Task: estimate the DFT (PBEsol) result for Sc2TiB6 [P6/mmm].
Answer: lowest zone-center optical phonon frequency (negative if imaginary) 301.6 1/cm, 300 K lattice-scattering resistivity in the basal plane 8.418 micro-ohm cm, c-axis resistivity due to electron-phonon scattering at room temperature 12.58 micro-ohm cm, λ_ep 0.287 and mean free path l_e of conduction electrons at room temperature 13.54 nm

Task: estimate the hybrid DFT (HSE06) result for InPO4 [Cmmm].
Answer: computed band gap 3.1 eV
As measured, InPO4 (Cmcm) has a band gap of 3.8 eV.

Q: What does hybrid DFT (HSE06) give for SrCaNBr [P-3m1]?
A: The computed minimum vertical band gap is 3.157 eV.

Q: What does r2SCAN+rVV10 give for Mo2GeSi3 [C2] (remark: doubtful: it includes the strain energy of another functional's geometry)?
A: The ΔE_f is -0.3 eV/atom.